DFT results

Mg2Pb3Se5 [No. 166], +2% biaxial strain parallel to (11-20)
functional: HSE06
computed energy band gap: 0.66 eV

CoAgCuAl [Pmmm], on the lattice of PtAgCuAl
functional: PBEsol
computed energy band gap: 0.00 eV

AsCsK2O4 [No. 121]
functional: HSE06
computed energy band gap: 5.22 eV

Ba2BiBr [R-3m]
functional: PBEsol
computed energy band gap: 0.67 eV

C6Cl6 [P21/c]
functional: r2SCAN
computed energy band gap: 3.85 eV

Al2Ti [No. 141], +1% biaxial strain parallel to (001)
functional: PBEsol
computed energy band gap: 0.00 eV

O6SiSnZn2 [No. 146], constrained to the Zn2SnGeO6 lattice
functional: HSE06@PBE
computed energy band gap: 3.42 eV

Ag2CuAsO4 [P1]
functional: PBEsol
remark: doubtful: the gap is so narrow that the bands may be crossed or inverted
computed energy band gap: 0.05 eV